SiH3N(C(CH3)(NCH3))(CH3) on Cu(111)
functional: r2SCAN+rVV10//rev-vdW-DF2
remark: the same calculation in rev-vdW-DF2 missed its lab check; some starts fell apart, so it may be short-lived
adsorption energy E_ads (negative = bound): -1.48 eV
ΔE_form (ref. CH4(g), NH3(g), SiH4(g), H2(g)): 3.39 eV

CH2F2-adsorbed hydroxylated α-Al2O3 (0001) surface, 15.3 bridging OH groups/nm², molecular adsorption, coverage 0.73 nm⁻²
functional: rev-vdW-DF2//r2SCAN+rVV10
remark: not checked against measurements
adsorption energy (negative if bound): -0.31 eV

Al(C2H5)2Br on the Al-terminated (110) surface of Al3Ta
functional: rev-vdW-DF2
remark: this method missed its lab check; some starts fell apart, so it may be short-lived
adsorption energy E_ads (negative = bound): -1.75 eV
ΔEf [Al(s), HBr(g), CH4(g), H2(g) reference]: -0.02 eV

adsorbed C2H4 on a dried amorphous SiO2 surface having strained, exposed Si atoms and 1.4 free OH groups per nm², molecular adsorption, coverage 0.69 nm⁻²
functional: r2SCAN+rVV10
remark: this method missed its lab check; one small patch, and a learned potential made the glass; the surface is metastable, as it has a lower form; at best metastable, as a reacted form is lower in r2SCAN+rVV10
adsorption energy (negative if bound): -0.42 eV